Simulation summary

When outdiffusion of atomic oxygen at the silicon/titanium-terminated Ti5Si3(0001) surface (10.4 O/nm² adlayer (5 per cell), initial state: weakest-bound atom at its most stable site up to 2.15 Å deep, final state: at its most stable surface site, others adsorbed throughout) is calculated with BEEF-vdW on rescaled rev-vdW-DF2 geometries (remark: not checked against measurements; the saddle leads to a state with another adatom moved), the overall classical barrier height (ZPE excluded) is 2.36 eV.

We ran HSE06-D3(BJ)//r²SCAN+rVV10 on the ligand transfer F* + SiCl3(CH3) → Cl* + SiFCl2(CH3), which hands Cl to a top Al atom (originally bonded to 2 O and 2 F) on fluorine-passivated α-Al2O3(0001) with 10.2 fluorine atoms per nm² (cell area 1.37 nm²) (remark: r2SCAN+rVV10 missed its lab check on barriers; a more strongly bound state lies off this path; the barrier may be largely the molecule's release from another site; the starting site has a lower form) and found that its largest cumulative energy rise from any state to a later one on the reaction and desorption pathway is 0.57 eV.

When inward diffusion of F at the Si-terminated ZrSi2(021) surface (axes c < a < b, the most weakly bound atom of an adsorbed layer of 9.8 F atoms/nm² (6 per cell), with the others left on the surface, from its most stable site on the surface to that up to 2.58 Å deep) is calculated with BEEF-vdW on rescaled rev-vdW-DF2 geometries (remark: not checked against measurements; a whole plane shifted sideways, so it may depend on the slab's size; the saddle leads to a state with another adatom moved), the overall classical barrier height (ZPE excluded) is 4.11 eV.

When the ligand transfer F* + SnCl2 → Cl* + SnFCl, which hands Cl to a top Hf atom (originally bonded to 5 F and 3 O) on HfO2(-111) (monoclinic, fluorinated surface, 18.3 F/nm²) (cell area 1.31 nm²) is calculated with ωB97M-V//r²SCAN+rVV10 (remark: r2SCAN+rVV10 missed its lab check on barriers; a lower path may exist; the barrier may be largely the molecule's release from another site; the product has a lower form; the products lie above the transition state; the saddle covers only part of the step; the starting site has a lower form; the surface is metastable, as it has a lower form), the largest cumulative energy rise from any state to a later one on the reaction and desorption pathway is 3.59 eV.

We ran ωB97M-V//r²SCAN+rVV10 on the ligand transfer F* + Zn(CH3)2 → CH3* + ZnF(CH3), which hands CH3 to the added Al atom (originally bonded to 5 F) on (01-12) face of α-AlF3 after addition of one AlF3 formula unit (cell area 1.92 nm²) (remark: r2SCAN+rVV10 missed its lab check on barriers; a more strongly bound state lies off this path) and found that its largest cumulative energy rise from any state to a later one on the reaction and desorption pathway is 1.62 eV.

We ran RPBE//r²SCAN+rVV10 on the reaction O-H* + Sn(iPr)(NMe2)3 → O-Sn(iPr)(NMe2)2* + HNMe2 (first ligand exchange) on α-cristobalite SiO2(101) with 4.9 single silanols per nm² (1.63 nm² cell) (remark: r2SCAN+rVV10 missed its lab check on barriers; no saddle was found; other bonds change too; the barrier from the intact adsorbed state is unknown) and found that its overall barrier E_b (biggest climb from any state to a downstream state, up to and including desorption) is 0.00 eV.

When the reaction O-H* + ZrCp(NMe2)3 → O-Zr(C5H5)(NMe2)2* + HNMe2 (first ligand exchange) on Ge(100)-(2×1):OH,H with one OH and one H per dimer and the OH groups aligned along one side of the row (surface supercell of 1.28 nm²) is calculated with HSE06-D3(BJ)//r²SCAN+rVV10 (remark: r2SCAN+rVV10 missed its lab check on barriers; no saddle was found; the barrier from the intact adsorbed state is unknown), the max(E_j − E_i) over all states i and later states j of the reaction path, including the desorbed state is 0.65 eV.

When the ligand transfer F* + TiCl4 → Cl* + TiFCl3, which hands Cl to a top Ca atom (originally bonded to 7 F) on CaF2(111) facet (cell area 1.52 nm²) is calculated with HSE06-D3(BJ)//r²SCAN+rVV10 (remark: r2SCAN+rVV10 missed its lab check on barriers; a higher saddle may lie on the way; a more strongly bound state lies off this path), the largest cumulative energy rise from any state to a later one on the reaction and desorption pathway is 1.23 eV.

We ran ωB97M-V//r²SCAN+rVV10 on the ligand transfer F* + NbCl5 → Cl* + NbFCl4, which hands Cl to a top Zn atom (originally bonded to 5 F) on ZnF2(110) (1.65 nm² cell) (remark: r2SCAN+rVV10 missed its lab check on barriers; a higher saddle may lie on the way; a lower path may exist; a more strongly bound state lies off this path; the product has a lower form; the saddle may be that of another motion) and found that its largest cumulative energy rise from any state to a later one on the reaction and desorption pathway is 1.82 eV.